{"compound": "CoAl₁₁", "space_group": "#164", "system": "neutral Al vacancy (site 4 of 6), supercell of 48 atoms, under cobalt-rich conditions", "method": "DFT (r2SCAN)", "remark": "doubtful", "formation energy E_f [eV]": 0.6}
{"compound": "Sc6SiAs2Se3", "space_group": "C2/m", "system": "neutral Se vacancy (site 1 of 2), 36-atom cell, from the pure elements", "method": "DFT (r2SCAN)", "formation energy E_f [eV]": 4.4}
{"compound": "HfCuZn", "space_group": "#157", "system": "Pd replacing Cu (next to 6 Hf and 3 Zn), 1 of 9 replaced", "method": "r²SCAN+SOC", "energy of substitution [eV]": -0.9}
{"compound": "SrAsH(110) slab", "space_group": "#11", "system": "15.8 Å thick film", "method": "DFT (LDA)", "conduction band minimum below the vacuum level [eV]": 3.2}
{"compound": "KBiSeTe(112̄0) slab", "space_group": "#160", "system": "4.4 Å thick film", "method": "hybrid DFT (HSE06)", "conduction band minimum below the vacuum level [eV]": 2.4}
{"compound": "CdHg₃Mg₂O₆", "space_group": "#1", "method": "DFT (r2SCAN)", "remark": "doubtful: the gap is so narrow that the bands may be inverted", "CBM effective mass [m_0]": 0.11}
{"compound": "B2 CaPd", "method": "DFT (r2SCAN)", "remark": "doubtful", "mean Fermi velocity ⟨vF⟩ [10⁵ m/s]": 7.077}
{"compound": "CaCo₂In₉", "space_group": "#191", "method": "vdW-DF3-opt2", "mean density of states in a window of roughly ±0.4 eV centred on EF [states/eV per atom]": 0.390}
{"compound": "Sc4Pt3Ag", "space_group": "R-3m", "system": "neutral Pt vacancy (14-fold site), 32-atom cell", "method": "r²SCAN+SOC", "mean density of states in a window of roughly ±0.4 eV centred on EF [states/eV per atom]": 0.603}
{"compound": "rock salt calcium oxide", "space_group": "#225", "method": "revM11", "computed width of the largest electronic gap close to EF [eV]": 10.89, "computed E_LUMO − E_HOMO [eV]": 10.89, "expt.": "band gap 7.03 eV"}
{"compound": "Fr₂VBr₆", "space_group": "#225", "system": "In replacing vanadium, 1 of 4 replaced", "method": "rMS-RPBEl", "M_tot per cell [Bohr magnetons]": 2.004, "largest single-site spin moment (m_max) [Bohr magnetons]": 0.838}
{"compound": "Ba₂MgAg₂", "space_group": "#127", "system": "neutral Ag vacancy, 30-atom simulation cell", "method": "DFT-PBEsol", "mean density of states in a window of roughly ±0.4 eV centred on EF [states/eV per atom]": 0.778}
{"compound": "Pd6AgBi", "space_group": "P4/mmm", "system": "neutral Ag-on-Bi antisite, 32-atom cell", "method": "hybrid DFT (HSE06)", "mean density of states in a window of roughly ±0.4 eV centred on EF [states/eV per atom]": 0.589}
{"compound": "TiSn₃S₅Se₃", "space_group": "#1", "system": "neutral S vacancy (site 3 of 5), 24-atom simulation cell, with respect to the elemental phases", "method": "r²SCAN+D3(BJ)", "formation energy E_f [eV]": 2.0}
{"compound": "HfH₂Se₂", "space_group": "#2", "method": "DFT (r2SCAN)", "a-axis lattice constant [Å]": 3.776, "b lattice parameter [Å]": 3.776, "c-axis lattice parameter [Å]": 9.524}
{"compound": "ferrous pyrophosphate (Fe₂P₂O₇)", "system": "thin film exposing the (010) face, ≈12-Å-thick layer", "method": "DFT (r2SCAN)", "computed band gap [eV]": 0.7}
{"compound": "ScFe₈Al₃", "space_group": "#156", "system": "neutral Sc on the Al site (next to 3 Al, 12 Fe and 1 Sc), 36-atom simulation cell, with respect to the elemental phases", "method": "DFT (r2SCAN)", "formation energy E_f [eV]": -0.4}
{"compound": "ordered Zr₀.₅Ti₀.₅As(112̄0) slab", "space_group": "#160", "system": "5.5 Å thick film", "method": "DFT (r2SCAN)", "electron work function [eV]": 4.2}
{"compound": "VMo3", "space_group": "Immm", "method": "DFT-PBEsol", "remark": "without LO-TO splitting", "maximum zone-center phonon frequency (no LO-TO splitting) [1/cm]": 289}
{"compound": "BaPdInGa", "space_group": "#160", "method": "DFT (r2SCAN)", "mean density of states in a window of roughly ±0.2 eV centred on EF [states/eV per atom]": 0.708, "mean Fermi velocity ⟨vF⟩ [10⁵ m/s]": 4.326}
{"compound": "nickel trifluoride (NiF₃)", "space_group": "#148", "system": "(112̄0) surface plane, 9.6 Å thick film", "method": "vdW-DF", "remark": "doubtful: it includes the strain energy of another functional's geometry", "γ_surf [J/m2]": 0.8}
{"compound": "Mn6FeCo5", "space_group": "Immm", "system": "(001) surface, 17.8 Å film", "method": "DFT-PBEsol", "electron work function [eV]": 4.8}
{"compound": "B11 TiAu", "space_group": "P4/nmm", "system": "Fe substituting for Ti, 1 in 16", "method": "vdW-DF-C09", "remark": "doubtful: it includes the strain energy of another functional's geometry", "energy of substitution [eV]": 1.7}
{"compound": "Sc5GaN6", "space_group": "C2/m", "system": "neutral Sc vacancy (site 1 of 3), 36-atom cell", "method": "DFT (r2SCAN)", "remark": "doubtful: the moment doesn't fit the electron count, so bands are partly filled on this k-mesh", "M_tot per cell [Bohr magnetons]": 1.155, "largest single-site spin moment (m_max) [Bohr magnetons]": 0.184}
{"compound": "HfSn2S3Se3", "space_group": "R3", "system": "neutral Hf vacancy, 36-atom cell", "method": "HSE06+D3(BJ)", "computed width of the largest electronic gap close to EF [eV]": 0.417, "computed E_LUMO − E_HOMO [eV]": 0.000, "M_tot per cell [Bohr magnetons]": 4, "largest single-site spin moment (m_max) [Bohr magnetons]": 0.634}
{"compound": "Cs₂Fe₂TeI₇", "space_group": "#1", "system": "middle pair", "method": "DFT (r2SCAN)", "remark": "not the ground state; doubtful: the run may have ended in a false, metastable or unconverged electronic or spin state", "computed width of the largest electronic gap close to EF [eV]": 0.239, "computed E_LUMO − E_HOMO [eV]": 0.098}
{"compound": "TiTa₂VSi₈", "space_group": "#5", "method": "WC", "mean density of states in a window of roughly ±0.4 eV centred on EF [states/eV per atom]": 0.465}
{"compound": "LuSBr", "space_group": "#59", "system": "Se replacing S, 1 of 8 replaced", "method": "HSE06+D3(BJ)", "computed width of the largest electronic gap close to EF [eV]": 3.724, "computed E_LUMO − E_HOMO [eV]": 3.724}
{"compound": "YBr3", "space_group": "R-3", "system": "sheet, 3 layers", "method": "HSE06+D3(BJ)", "computed Eg (direct) [eV]": 5.275, "orientationally averaged effective hole mass (harmonic average) [m_0]": 4.319}
{"compound": "CaPb₂SnTe₄", "space_group": "#10", "system": "neutral Sn on the Te site (next to 1 Ca, 3 Pb and 2 Sn), 32-atom simulation cell, with respect to the elemental phases", "method": "hybrid DFT (HSE06)", "remark": "doubtful: it includes the strain energy of another functional's geometry", "formation energy E_f [eV]": 2.6}
{"compound": "CoAg₃Cu₂(100) slab", "space_group": "#12", "system": "8.2 Å thick film", "method": "EAM (force field)", "γ_surf [J/m2]": 1.2}
{"compound": "HfTiNi₂Cu₂Ga₂", "space_group": "#115", "system": "neutral Cu vacancy, 32-atom simulation cell", "method": "DFT-PBEsol", "mean density of states in a window of roughly ±0.4 eV centred on EF [states/eV per atom]": 0.492}